Calculated properties

A Zn atom (neighbours O at 1.89 and 1.99 Å; H at 1.57 Å; nearest metal Zn at 2.94 Å; 1.57 Å from the defect) at an O vacancy holding one H (charge +1; as H on metal; the missing O was bonded to 1 Ga and 2 Zn; nearest metals Zn at 1.8 Å, Zn at 2.6 Å, Ga at 3.5 Å, Zn at 3.6 Å and Zn at 3.6 Å) in amorphous InGaZnO4 was studied in DFT (r2SCAN) (remark: such values missed their lab check; a learned potential made the glass; includes a lasting rearrangement of the glass), where its ⁶⁷Zn NMR quadrupolar coupling parameter C_Q equals 53.9 MHz and its electric field gradient asymmetry parameter equals 0.52.
The etch step *ZrF4 + *O + HF(g) + H2O(g) → *ZrF4-F + *O-H + H2O(g) (HF splitting its H-F bond over ZrF4 and O, with H2O as the proton's relay) on fluorinated monoclinic ZrO2(-111), with 18.0 F per nm² (at a site with one Zr that starts bonded to O at 1.97, O at 1.99, O at 2.24, F at 2.02, F at 2.07, F at 2.16 and F at 2.36 Å, 1.33 nm² cell) was studied in HSE06-D3(BJ)//r2SCAN+rVV10 (remark: the surface is metastable, as it has a lower form), where its calculated pre-reaction bandgap of the thin slab with surface states equals 5.85 eV, its highest occupied level of the slab relative to the vacuum level before reaction equals -10.49 eV, its position of the slab's lowest empty level prior to reaction, with the vacuum level set to zero equals -4.64 eV, its calculated HOMO–LUMO gap of the thin slab after the step (including surface states, any gaseous product removed) equals 5.77 eV, its highest occupied energy level of the slab relative to vacuum after the reaction step and removal of any gaseous product equals -10.61 eV and its lowest unoccupied energy level of the slab relative to vacuum after the reaction step and removal of any gaseous product equals -4.84 eV.
Within r2SCAN+rVV10, pyrrole adsorbed on methylated a-SiO2 representing SiOCH, with surface densities of 2.8 nm⁻² for Si-CH3 and 1.4 nm⁻² for OH (1.45 nm² cell) (remark: one patch of a glass that a learned potential made; the slab may have a lower form) is found to have a minimum H(molecule)–O(surface) distance of 2.13 Å and an adsorbate net charge from Bader analysis of 0.03 e.
Within LAK on r2SCAN geometries, an In atom (bonded to 6 O and 1 H; to 6 O without the defect; 2.04 Å from the defect) at interstitial H (charge -1; as H on metal; nearest metals In at 1.9 Å, In at 2.0 Å, Ga at 2.8 Å, In at 3.0 Å and In at 3.1 Å) in amorphous 4:1:1 indium-gallium-zinc oxide (remark: such values missed their lab check, which had only other elements; a learned potential made the glass; usually not the lowest form at this charge; the sign means little, as η is near 1) is found to have a C_Q(¹¹⁵In) of 185 MHz.